Computed values

Formula, System, Method, Remark, Binding energy (positive if bound) relative to a free F atom (charge 0 before and after) [eV], Binding energy (positive if bound) relative to a free F atom (Fermi level at the CBM of amorphous InGaZnO4) [eV]
Al on Ga's site with added F near the interface of amorphous SiO2 on amorphous InGaZnO4 (model 2), 6.4 Å into the amorphous InGaZnO4 from interface 1, HISS, one site in one model; the passivant doesn't stay bonded at the defect; not checked against measurements, 1.64, 3.92